DFT results

According to r²SCAN+rVV10, a nitrogen substitutional on selenium in ZnMgSe2 (P-4m2) (atomically ordered alloy) has a distance from the N atom to its nearest neighbour, Zn (charge 0) of 1.98 Å and a displacement of the N atom from the lattice site (charge 0) of 0.03 Å.